Computed values

## orthorhombic perovskite yttrium scandate
PBE results
E_f: -3.53 eV/atom

## cubic Ni7O8 (Fm-3m, #225)
r2SCAN+U results
formation energy ΔE_cp relative to the most competing phases: -15 meV per atom

## trigonal Rh2YCsTe6 (P-31m, #162)
r2SCAN+rVV10 results
magnetization M: 0.00 μB/atom

## RbOH·H2O (Cmc21)
rev-vdW-DF2 results
magnetization M: 0.00 μB/atom

## monoclinic Ag2LiSbS3 (Cc, #9)
r2SCAN, on the structure from r2SCAN+rVV10, of the electrons alone, at long wavelengths results
refractive index from the r2SCAN meta-GGA: 2.676
r²SCAN-calculated refractive index anisotropy Δn: 0.213

## tetragonal MoSm2SiO8 (I-4m2, #119)
r2SCAN results
remark: 4f levels left out
calculated E_g (direct): 2.12 eV

## cubic UMnF6 (Fm-3m, #225)
r2SCAN+U results
maximum local magnetic moment: 4.26 Bohr magnetons
μ_0M_s: 0.52 T
energy by which FM order is favored over the best competing order: 11 meV per magnetic atom

## rhombohedral AlTlO2 (R32, #155)
r2SCAN results
calculated E_g (direct): 3.30 eV

## AlB2-type TiU2
r2SCAN results
D_calc: 16.00 g/cm^3
formation energy ΔE_cp relative to the most competing phases: -99 meV per atom
atomisation energy per atom: 5.30 eV/atom
density of states at the Fermi level: 1.39 per eV per atom
measured: density 15.2 g/cm³

## monoclinic Fe3LiO5 (P21, #4)
PBE results
maximum local magnetic moment: 3.18 Bohr magnetons
μ_0M_s: 0.00 T
energy by which FM order is favored over the best competing order: -618 meV per magnetic atom

## rhombohedral MoNbZrB6 (R-3m, #166)
PBE results
G: 219 GPa
tensile modulus: 518 GPa

## modified pyrochlore CrNiRbF6 (Imma, #74)
r2SCAN results
D_calc: 3.90 g/cm^3
formation energy ΔE_cp relative to the most competing phases: -11 meV per atom
atomisation energy per atom: 4.43 eV/atom

## trirutile WTaLiO6, ion: Li, by: vacancy, directions: 1
r2SCAN (on a learned potential's structures, which DFT didn't relax again where its forces were small, with any size correction from that potential's own relaxations) results
Li vacancy migration barrier: 0.45 eV

## trigonal La2CBr2 (P-3m1, #164)
r2SCAN+rVV10 results
E_f: -1.39 eV/atom

## BeInAsTe (Pmn21)
r2SCAN+rVV10 results
D_calc: 5.39 g/cm^3
formation energy ΔE_cp relative to the most competing phases: 10 meV per atom
atomisation energy per atom: 3.43 eV/atom

## monoclinic sodium triborate (P21, #4)
r2SCAN results
E_f: -2.53 eV/atom
measured: NaB3O5 (phase not stated): formation enthalpy -2.6373 eV/atom (polycrystal, 298 K, solution calorimetry)

## cubic InRhSm2 (Fm-3m, #225)
PBE results
E_f: -0.48 eV/atom

## monoclinic BiAg5Se4 (P2/c, #13)
r2SCAN+D4 results
magnetization M: 0.00 μB/atom

## cubic Pt3NaH4 (Pm-3n, #223)
r2SCAN results
D_calc: 13.27 g/cm^3
formation energy ΔE_cp relative to the most competing phases: 193 meV per atom
atomisation energy per atom: 3.48 eV/atom
density of states at the Fermi level: 0.19 per eV per atom

## rhombohedral Tl2ZrB2O6 (R-3, #148), non-spin-polarized
r2SCAN+rVV10 results
D_calc: 4.88 g/cm^3
atomisation energy per atom: 6.11 eV/atom

## monoclinic CrCuSrF7 (C2/c, #15)
r2SCAN results
remark: the magnetic order is undecided
energy by which FM order is favored over the best competing order: -13 meV per magnetic atom

## Eu4IrPt3 (Pmm2)
r2SCAN+U results
energy of the trivalent state relative to the divalent state: 0.19 eV per ion
volumetric shrinkage −ΔV/V on valence change from 2+ to 3+: 12.1 %

## tetragonal Sn2AuNi2Mn2 (P-4m2, #115)
r2SCAN results
magnetization M: 1.23 μB/atom

## KCuCoS2 (Cccm)
PBE results
D_calc: 3.88 g/cm^3
formation energy ΔE_cp relative to the most competing phases: 77 meV per atom
atomisation energy per atom: 3.68 eV/atom
density of states at the Fermi level: 0.71 per eV per atom

## I-Cu2WS4 (I-42m)
an optimally tuned hybrid (PBE-based, with a spin-orbit correction) results
calculated E_g,dir − E_g,fund (OT hybrid functional): 0.33 eV

## NiPd3Cu4 (Im-3m)
r2SCAN results
cell volume per atom: 12.8 Å³ per atom

## triclinic ReNiBiO6 (P-1, #2)
r2SCAN+U results
E_f: -1.58 eV/atom

## TiVC2 (P63/mmc)
r2SCAN results
cell volume per atom: 9.5 Å³ per atom

## orthorhombic Mn2NiCaO5 (Pbcm, #57)
r2SCAN+U results
cell volume per atom: 10.6 Å³ per atom

## LaPdSn (P-62m)
PBE results
magnetization M: 0.00 μB/atom

## monoclinic OsLiO4 (C2/m, #12)
r2SCAN+rVV10 results
calculated band-gap energy: 0.97 eV

## orthorhombic IrWB (Pnma, #62), non-spin-polarized
PBE results
D_calc: 17.65 g/cm^3
atomisation energy per atom: 7.56 eV/atom
density of states at the Fermi level: 0.28 per eV per atom